DFT results

According to r2SCAN+rVV10, AgCu<sub>2</sub>PS<sub>4</sub> in No. 31 has a lattice thermal conductivity along the most conductive direction at 300 K (BTE, r2SCAN) of 1.31 W m-1 K-1.
At the r2SCAN meta-GGA level, GaAlP<sub>2</sub> in No. 115 shows a lattice thermal conductivity along the most conductive direction at 300 K (BTE, r2SCAN) of 57.28 W m-1 K-1.
At the r2SCAN+rVV10 level, Ba<sub>2</sub>ZnSb<sub>2</sub> in No. 72 shows a lattice thermal conductivity along the most conductive direction at 300 K (BTE, r2SCAN) of 1.96 W m-1 K-1.
At the r2SCAN meta-GGA level, HgIn<sub>4</sub>P<sub>4</sub>S in No. 160 shows a lattice thermal conductivity along the most conductive direction at 300 K (BTE, r2SCAN) of 5.98 W m-1 K-1.
According to r2SCAN+rVV10, ilmenite sodium antimonate has a lattice thermal conductivity along the most conductive direction at 300 K (BTE, r2SCAN) of 12.72 W m-1 K-1.
At the r2SCAN+rVV10 level, chalcopyrite CdSiSb<sub>2</sub> shows a lattice thermal conductivity along the most conductive direction at 300 K (BTE, r2SCAN) of 5.96 W m-1 K-1.
According to r2SCAN meta-GGA, Ca2GeO4 in Pnma has a lattice thermal conductivity along the most conductive direction at 300 K (BTE, r2SCAN) of 8.08 W m-1 K-1.
According to r2SCAN meta-GGA, Zn<sub>5</sub>Te<sub>4</sub>Se in No. 160 has a lattice thermal conductivity along the most conductive direction at 300 K (BTE, r2SCAN) of 10.31 W m-1 K-1.
According to r2SCAN+rVV10, CdAl4As4Se in R3m has a lattice thermal conductivity along the most conductive direction at 300 K (BTE, r2SCAN) of 20.89 W m-1 K-1.
According to r2SCAN meta-GGA, K<sub>3</sub>AlTe<sub>3</sub> in No. 14 has a lattice thermal conductivity along the most conductive direction at 300 K (BTE, r2SCAN) of 0.44 W m-1 K-1.
According to r2SCAN meta-GGA, α-gallium arsenate has a lattice thermal conductivity along the most conductive direction at 300 K (BTE, r2SCAN) of 5.96 W m-1 K-1.
According to r2SCAN meta-GGA, Ca<sub>3</sub>Ga<sub>3</sub>N<sub>5</sub> in No. 2 has a lattice thermal conductivity along the most conductive direction at 300 K (BTE, r2SCAN) of 4.58 W m-1 K-1.
According to r2SCAN meta-GGA, Ag<sub>2</sub>Ga<sub>2</sub>TeSe<sub>3</sub> in No. 5 has a lattice thermal conductivity along the most conductive direction at 300 K (BTE, r2SCAN) of 0.90 W m-1 K-1.
According to r2SCAN meta-GGA, Cu<sub>2</sub>ZnSiTe<sub>2</sub>Se<sub>2</sub> in No. 1 (temperature: 300) has a lattice thermal conductivity along the most conductive direction at 300 K (BTE, r2SCAN) of 5.73 W m-1 K-1, an isotope-pure κ<sub>ph</sub> at T = 300 K, averaged over directions (BTE, r2SCAN) of 5.57 W m-1 K-1, a proportion of heat-carrying phonon scattering due to four-phonon interactions in an r2SCAN BTE calculation at 300 K of 11.2 %, a thermal-conductivity-weighted median phonon mean free path at 300 K from r2SCAN BTE calculations of 120.1 nm, an aa component of the lattice thermal conductivity tensor at 300 K (BTE with r2SCAN force constants) of 5.55 W m-1 K-1 and a κ<sub>L</sub> along b at 300 K (r2SCAN, phonon BTE) of 5.55 W m-1 K-1.
At the r2SCAN+rVV10 level, Cu<sub>2</sub>GaAlTe<sub>4</sub> in No. 82 (temperature: 300) shows a lattice thermal conductivity along the most conductive direction at 300 K (BTE, r2SCAN) of 12.35 W m-1 K-1, an isotope-pure κ<sub>ph</sub> at T = 300 K, averaged over directions (BTE, r2SCAN) of 12.51 W m-1 K-1, a proportion of heat-carrying phonon scattering due to four-phonon interactions in an r2SCAN BTE calculation at 300 K of 16.3 %, a thermal-conductivity-weighted median phonon mean free path at 300 K from r2SCAN BTE calculations of 287.3 nm, an aa component of the lattice thermal conductivity tensor at 300 K (BTE with r2SCAN force constants) of 12.35 W m-1 K-1 and a κ<sub>L</sub> along b at 300 K (r2SCAN, phonon BTE) of 12.35 W m-1 K-1.
At the r2SCAN meta-GGA level, LiCaP in No. 62 shows a lattice thermal conductivity along the most conductive direction at 300 K (BTE, r2SCAN) of 5.76 W m-1 K-1.
According to r2SCAN meta-GGA, Mg5CdO6 in P-3m1 (temperature: 300) has a lattice thermal conductivity along the most conductive direction at 300 K (BTE, r2SCAN) of 16.93 W m-1 K-1, an isotope-pure κ<sub>ph</sub> at T = 300 K, averaged over directions (BTE, r2SCAN) of 14.34 W m-1 K-1, a proportion of heat-carrying phonon scattering due to four-phonon interactions in an r2SCAN BTE calculation at 300 K of 8.6 %, a thermal-conductivity-weighted median phonon mean free path at 300 K from r2SCAN BTE calculations of 11.7 nm, an aa component of the lattice thermal conductivity tensor at 300 K (BTE with r2SCAN force constants) of 16.93 W m-1 K-1 and a κ<sub>L</sub> along b at 300 K (r2SCAN, phonon BTE) of 16.93 W m-1 K-1.
At the r2SCAN meta-GGA level, CaTi<sub>4</sub>O<sub>9</sub> in No. 85 shows a lattice thermal conductivity along the most conductive direction at 300 K (BTE, r2SCAN) of 6.16 W m-1 K-1.
At the r2SCAN+rVV10 level, Al<sub>2</sub>TeSe<sub>2</sub> in No. 109 shows a lattice thermal conductivity along the most conductive direction at 300 K (BTE, r2SCAN) of 3.83 W m-1 K-1.
At the r2SCAN+rVV10 level, CaCdZn<sub>2</sub>Se<sub>4</sub> in No. 82 shows a lattice thermal conductivity along the most conductive direction at 300 K (BTE, r2SCAN) of 2.06 W m-1 K-1.
At the r2SCAN meta-GGA level, monoclinic strontium metaniobate shows a lattice thermal conductivity along the most conductive direction at 300 K (BTE, r2SCAN) of 5.08 W m-1 K-1.
According to r2SCAN+rVV10, Al2SiTe in I-42d has a lattice thermal conductivity along the most conductive direction at 300 K (BTE, r2SCAN) of 16.62 W m-1 K-1.
At the r2SCAN+rVV10 level, Mg<sub>2</sub>HgTe<sub>3</sub> in No. 44 (temperature: 300) shows a lattice thermal conductivity along the most conductive direction at 300 K (BTE, r2SCAN) of 2.10 W m-1 K-1, an isotope-pure κ<sub>ph</sub> at T = 300 K, averaged over directions (BTE, r2SCAN) of 1.67 W m-1 K-1, a proportion of heat-carrying phonon scattering due to four-phonon interactions in an r2SCAN BTE calculation at 300 K of 28.5 %, a thermal-conductivity-weighted median phonon mean free path at 300 K from r2SCAN BTE calculations of 68.8 nm, an aa component of the lattice thermal conductivity tensor at 300 K (BTE with r2SCAN force constants) of 2.10 W m-1 K-1 and a κ<sub>L</sub> along b at 300 K (r2SCAN, phonon BTE) of 1.38 W m-1 K-1.
At the r2SCAN meta-GGA level, CuGa2AsTe2 in I-4m2 shows a lattice thermal conductivity along the most conductive direction at 300 K (BTE, r2SCAN) of 15.28 W m-1 K-1 and a lattice thermal conductivity enhancement on isotopic purification at 300 K (r2SCAN) of 2.9 %.
At the r2SCAN+rVV10 level, ilmenite NaBiO3 in R-3 shows a lattice thermal conductivity along the most conductive direction at 300 K (BTE, r2SCAN) of 6.98 W m-1 K-1.
At the r2SCAN+rVV10 level, CuIn<sub>2</sub>PSe<sub>2</sub> in No. 119 shows a lattice thermal conductivity along the most conductive direction at 300 K (BTE, r2SCAN) of 10.35 W m-1 K-1.
At the r2SCAN meta-GGA level, Ag<sub>2</sub>MgSiSe<sub>4</sub> in No. 82 (temperature: 300) shows a lattice thermal conductivity along the most conductive direction at 300 K (BTE, r2SCAN) of 0.54 W m-1 K-1, an isotope-pure κ<sub>ph</sub> at T = 300 K, averaged over directions (BTE, r2SCAN) of 0.52 W m-1 K-1, a proportion of heat-carrying phonon scattering due to four-phonon interactions in an r2SCAN BTE calculation at 300 K of 35.0 %, a thermal-conductivity-weighted median phonon mean free path at 300 K from r2SCAN BTE calculations of 4.9 nm, an aa component of the lattice thermal conductivity tensor at 300 K (BTE with r2SCAN force constants) of 0.54 W m-1 K-1 and a κ<sub>L</sub> along b at 300 K (r2SCAN, phonon BTE) of 0.54 W m-1 K-1.
At the r2SCAN meta-GGA level, In<sub>5</sub>As<sub>3</sub>S<sub>3</sub> in No. 8 (temperature: 300) shows a lattice thermal conductivity along the most conductive direction at 300 K (BTE, r2SCAN) of 7.50 W m-1 K-1, an isotope-pure κ<sub>ph</sub> at T = 300 K, averaged over directions (BTE, r2SCAN) of 6.91 W m-1 K-1, a proportion of heat-carrying phonon scattering due to four-phonon interactions in an r2SCAN BTE calculation at 300 K of 11.2 %, a thermal-conductivity-weighted median phonon mean free path at 300 K from r2SCAN BTE calculations of 200.9 nm, an aa component of the lattice thermal conductivity tensor at 300 K (BTE with r2SCAN force constants) of 7.29 W m-1 K-1 and a κ<sub>L</sub> along b at 300 K (r2SCAN, phonon BTE) of 6.04 W m-1 K-1.
According to r2SCAN meta-GGA, neodymium oxysulfide (Nd<sub>2</sub>O<sub>2</sub>S) in No. 164 has a lattice thermal conductivity along the most conductive direction at 300 K (BTE, r2SCAN) of 15.62 W m-1 K-1.
According to r2SCAN meta-GGA, LaZn<sub>3</sub>As<sub>3</sub> in No. 62 has a lattice thermal conductivity along the most conductive direction at 300 K (BTE, r2SCAN) of 2.77 W m-1 K-1.
At the r2SCAN+rVV10 level, Ag2 Mg1 Si1 Te4 in I$\bar{4}$2m, no. 121 shows a lattice thermal conductivity along the most conductive direction at 300 K (BTE, r2SCAN) of 1.11 W m-1 K-1.
According to r2SCAN meta-GGA, thallium tetrafluoroaluminate (TlAlF<sub>4</sub>) in No. 15 has a lattice thermal conductivity along the most conductive direction at 300 K (BTE, r2SCAN) of 3.49 W m-1 K-1.